DFT results

Formula, Symmetry, System, Theory, Remark, Result
MnPt2Co3, C2/m, uniaxial strain ∥ [010]: +1.5%, DFT-r2SCAN, doubtful, strain energy per atom 1.076 meV atom⁻¹; uniaxial stress (tension positive) 1.860 GPa
CdSn5O6, -, "two-dimensional (2D) nanosheet, in-plane strain: +1.6%, biaxial", SevenNet-0 (machine-learned potential), -, strain energy per atom 3.583 meV atom⁻¹; mean in-plane stress (σxx + σyy)/2 (negative in compression) 0.899 N/m
P4S9, P2_1/c, uniaxial strain ∥ [100]: +2%, rVV10, -, strain energy per atom 0.319 meV atom⁻¹; uniaxial stress (tension positive) 0.203 GPa
Cu2CdSnTe4, I-42m, "(110) in-plane biaxial strain of +2.4%, no out-of-plane cell relaxation", BEEF-vdW, -, strain energy per atom 9.541 meV atom⁻¹; mean in-plane stress σ∥ (positive = tensile) 1.924 GPa
Zr3Fe2Cu, Cmmm, "(001) in-plane biaxial strain of +2%, no out-of-plane cell relaxation", EAM (force field), -, strain energy per atom 10.91 meV atom⁻¹; mean in-plane stress σ∥ (positive = tensile) 5.187 GPa
AgAlS2, Pna2_1, uniaxial strain ∥ [001]: -1.5%, r2SCAN+SOC, -, strain energy per atom 1.237 meV atom⁻¹; uniaxial stress (tension positive) -1.220 GPa
ScHfAu4, C2/m, [001]–[010] shear strain: +1.5%, PET-OMat-S (machine-learned potential), -, strain energy per atom 1.169 meV atom⁻¹; σ_shear 1.333 GPa
SiO2, P1, -1% uniaxial strain along [100], DFT-r2SCAN, -, strain energy per atom 0.704 meV atom⁻¹; uniaxial stress (tension positive) -1.121 GPa
ordered Ag2ZnSn0.5Si0.5O4, P1, under biaxial strain of -2.4% in the (100) plane, DFT-r2SCAN, -, strain energy per atom 6.009 meV atom⁻¹; mean in-plane stress σ∥ (positive = tensile) -2.602 GPa
FePtNi4, C2/m, +5.4% shear strain between [001] and [010], EAM (force field), -, strain energy per atom 11.22 meV atom⁻¹; σ_shear 5.855 GPa
Mn3P, Cmcm, "-2.4% uniaxial strain along [010], other dimensions held", DFT-PBEsol, doubtful, strain energy per atom 9.184 meV atom⁻¹
Zr2Si, I4/mcm, uniaxial strain ∥ [110]: -2.4%, CHGNet 0.3.0 (machine-learned potential), -, strain energy per atom 3.478 meV atom⁻¹; uniaxial stress (tension positive) -2.295 GPa